{"compound": "the reaction Rh(C2H4)2(acac)(g) + 7/2 N2H4(g) → Rh(s) + 7 HCN(g) + 2 CO(g) + 11 H2(g)", "system": "acac: acetylacetonate", "method": "RPBE//rev-vdW-DF2", "remark": "this method missed its lab check, putting depositions too far uphill", "reaction energy from total electronic energies [eV]": 9.52, "Gibbs reaction energy at 200 °C, all gases at 1 bar each [eV]": -3.62, "Gibbs reaction energy at 300 °C, all gases at 1 bar each [eV]": -5.75, "Gibbs reaction energy at 400 °C, all gases at 1 bar each [eV]": -7.91}
{"compound": "reaction Ir(MeCp)(chd)(g) + 6 HCOOH(g) → Ir(s) + C6H6(g) + 12 CO(g) + 21/2 H2(g)", "system": "chd: 1,3-cyclohexadiene", "method": "RPBE//rev-vdW-DF2", "remark": "this method missed its lab check, putting depositions too far uphill", "reaction energy from total electronic energies [eV]": 11.78, "Gibbs reaction energy at 200 °C, all gases at 1 bar each [eV]": -1.86, "Gibbs reaction energy at 300 °C, all gases at 1 bar each [eV]": -4.14, "Gibbs reaction energy at 400 °C, all gases at 1 bar each [eV]": -6.44}
{"compound": "reaction NiCp2(g) + 10 HCOOH(g) → Ni(s) + 20 CO(g) + 15 H2(g)", "method": "rev-vdW-DF2", "remark": "this method missed its lab check, putting depositions too far uphill", "reaction energy from total electronic energies [eV]": 22.44, "Gibbs reaction energy at 200 °C, all gases at 1 bar each [eV]": 2.60, "Gibbs reaction energy at 300 °C, all gases at 1 bar each [eV]": -0.71, "Gibbs reaction energy at 400 °C, all gases at 1 bar each [eV]": -4.04}
{"compound": "reaction Ru(dmpd)2(g) + 3 HCHO(g) → Ru(s) + 2 CH3CCH(g) + 4 C2H2(g) + 3 CO(g) + 6 H2(g)", "system": "dmpd: 2,4-dimethylpentadienyl", "method": "RPBE//rev-vdW-DF2", "remark": "this method missed its lab check, putting depositions too far uphill", "reaction energy from total electronic energies [eV]": 12.89, "Gibbs reaction energy at 200 °C, all gases at 1 bar each [eV]": 3.34, "Gibbs reaction energy at 300 °C, all gases at 1 bar each [eV]": 1.69, "Gibbs reaction energy at 400 °C, all gases at 1 bar each [eV]": 0.03}
{"compound": "the reaction Zr(N(CH3)2)3Cp(g) + 2 SiH3N(CH3)2(g) → ZrSi2(s) + 5 CH3NCH2(g) + 5/2 C2H4(g) + 3 H2(g)", "method": "r2SCAN+rVV10//rev-vdW-DF2", "remark": "this method missed its lab check, putting depositions too far uphill", "reaction energy from total electronic energies [eV]": 7.44, "Gibbs reaction energy at 200 °C, all gases at 1 bar each [eV]": 1.71, "Gibbs reaction energy at 300 °C, all gases at 1 bar each [eV]": 0.65, "Gibbs reaction energy at 400 °C, all gases at 1 bar each [eV]": -0.41}
{"compound": "the reaction Mo(acac)3(g) + 3/2 CH3CH(CH3)OH(g) → Mo(s) + 3/2 CH3C(CH3)O(g) + 6 C2H4(g) + 3 CO2(g)", "system": "acac: acetylacetonate", "method": "rev-vdW-DF2", "remark": "this method missed its lab check, putting depositions too far uphill", "reaction energy from total electronic energies [eV]": 5.63, "Gibbs reaction energy at 200 °C, all gases at 1 bar each [eV]": -1.02, "Gibbs reaction energy at 300 °C, all gases at 1 bar each [eV]": -2.27, "Gibbs reaction energy at 400 °C, all gases at 1 bar each [eV]": -3.51}
{"compound": "reaction Ni(EtCp)2(g) + SiH3CH3(g) → NiSi(s) + 2 cyclo[C(CHCH3)CHCHCHCH](g) + 1/2 C2H4(g) + 3 H2(g)", "method": "r2SCAN+rVV10//rev-vdW-DF2", "remark": "this method missed its lab check, putting depositions too far uphill", "reaction energy from total electronic energies [eV]": 1.96, "Gibbs reaction energy at 200 °C, all gases at 1 bar each [eV]": -0.62, "Gibbs reaction energy at 300 °C, all gases at 1 bar each [eV]": -1.06, "Gibbs reaction energy at 400 °C, all gases at 1 bar each [eV]": -1.52}
{"compound": "reaction 19/13 ZrAl3(s) + ZrCpCl3(g) → 11/13 Al4C3(s) + AlCl3(s) + 32/13 ZrC(s) + 5/2 H2(g)", "method": "RPBE//rev-vdW-DF2", "remark": "this method missed its lab check, putting depositions too far uphill", "reaction energy from total electronic energies [eV]": 0.41, "Gibbs reaction energy at 200 °C, all gases at 1 bar each [eV]": -0.43, "Gibbs reaction energy at 300 °C, all gases at 1 bar each [eV]": -0.48, "Gibbs reaction energy at 400 °C, all gases at 1 bar each [eV]": -0.54}
{"compound": "reaction Cu(hfac)(vtms)(g) + 18/5 H2O(g) → Cu(s) + vtms(g) + 14/5 CO2(g) + 11/10 C2H2(g) + 6 HF(g)", "system": "hfac: hexafluoroacetylacetonate, vtms: vinyltrimethylsilane, SiC5H12", "method": "r2SCAN+rVV10//rev-vdW-DF2", "remark": "this method missed its lab check, putting depositions too far uphill", "reaction energy from total electronic energies [eV]": 1.35, "Gibbs reaction energy at 200 °C, all gases at 1 bar each [eV]": -3.59, "Gibbs reaction energy at 300 °C, all gases at 1 bar each [eV]": -4.53, "Gibbs reaction energy at 400 °C, all gases at 1 bar each [eV]": -5.48}
{"compound": "reaction Co(CH2CHCH2)(CO)3(g) + 2 SiCl4(g) + 3 H2(g) → CoSi2(s) + 3/2 C2H2(g) + 3 CO(g) + 8 HCl(g)", "method": "optB88-vdW//rev-vdW-DF2", "remark": "this method missed its lab check, putting depositions too far uphill", "reaction energy from total electronic energies [eV]": 10.85, "Gibbs reaction energy at 200 °C, all gases at 1 bar each [eV]": 5.75, "Gibbs reaction energy at 300 °C, all gases at 1 bar each [eV]": 4.78, "Gibbs reaction energy at 400 °C, all gases at 1 bar each [eV]": 3.82}
{"compound": "tungsten film growth reaction WCl6(g) + 6 HI(g) → W(s) + 3 I2(g) + 6 HCl(g)", "method": "r2SCAN+rVV10//rev-vdW-DF2", "remark": "this method missed its lab check, putting depositions too far uphill", "reaction energy from total electronic energies [eV]": 1.44, "Gibbs reaction energy at 200 °C, all gases at 1 bar each [eV]": 0.23, "Gibbs reaction energy at 300 °C, all gases at 1 bar each [eV]": -0.04, "Gibbs reaction energy at 400 °C, all gases at 1 bar each [eV]": -0.31}
{"compound": "the reaction 2 Ni(CH2CHCH2)Cp(g) + 7 Al(CH3)3(g) + 17/2 H2(g) → Ni2Al3(s) + 2 Al(CH2CHCH2)(CH3)2(g) + 2 AlCp(g) + 17 CH4(g)", "method": "r2SCAN+rVV10//rev-vdW-DF2", "remark": "this method missed its lab check, putting depositions too far uphill", "reaction energy from total electronic energies [eV]": -14.65, "Gibbs reaction energy at 200 °C, all gases at 1 bar each [eV]": -13.74, "Gibbs reaction energy at 300 °C, all gases at 1 bar each [eV]": -13.85, "Gibbs reaction energy at 400 °C, all gases at 1 bar each [eV]": -13.89}
{"compound": "the reaction 6 HfN(s) + (CH3)2NNH2(g) → 2 Hf3N4(s) + 2 CH4(g)", "method": "RPBE//rev-vdW-DF2", "remark": "not checked against measurements", "reaction energy from total electronic energies [eV]": -3.03, "Gibbs reaction energy at 200 °C, all gases at 1 bar each [eV]": -3.64, "Gibbs reaction energy at 300 °C, all gases at 1 bar each [eV]": -3.73, "Gibbs reaction energy at 400 °C, all gases at 1 bar each [eV]": -3.82}
{"compound": "reaction MoO2Br2(g) + 5 SiH2I2(g) → MoSi2(s) + SiBr2(g) + 2 SiO(g) + 5/2 H2(g) + 5 HI(g) + 5 I(g)", "method": "optB88-vdW//rev-vdW-DF2", "remark": "this method missed its lab check, putting depositions too far uphill", "reaction energy from total electronic energies [eV]": 14.00, "Gibbs reaction energy at 200 °C, all gases at 1 bar each [eV]": 8.49, "Gibbs reaction energy at 300 °C, all gases at 1 bar each [eV]": 7.41, "Gibbs reaction energy at 400 °C, all gases at 1 bar each [eV]": 6.34}
{"compound": "reaction 21/2 ScSi(s) + Sc(Me-amd)Cp2(g) → 19/2 ScH2(s) + 2 ScN(s) + 21/2 SiC(s) + 7/2 C(s)", "system": "Me-amd: N,N'-dimethylacetamidinate", "method": "optB88-vdW//rev-vdW-DF2", "remark": "this method missed its lab check, putting depositions too far uphill", "reaction energy from total electronic energies [eV]": -15.09, "Gibbs reaction energy at 200 °C, all gases at 1 bar each [eV]": -14.22, "Gibbs reaction energy at 300 °C, all gases at 1 bar each [eV]": -13.64, "Gibbs reaction energy at 400 °C, all gases at 1 bar each [eV]": -13.07}
{"compound": "reaction 48/5 Ti5Si3(s) + Ti(N(CH3)2)2Cl2(g) → 36/5 Ti5Si4(s) + TiCl2(s) + 6 TiH2(s) + 4 TiC(s) + 2 TiN(s)", "method": "r2SCAN+rVV10//rev-vdW-DF2", "remark": "this method missed its lab check, putting depositions too far uphill", "reaction energy from total electronic energies [eV]": -15.17, "Gibbs reaction energy at 200 °C, all gases at 1 bar each [eV]": -13.86, "Gibbs reaction energy at 300 °C, all gases at 1 bar each [eV]": -13.39, "Gibbs reaction energy at 400 °C, all gases at 1 bar each [eV]": -12.91}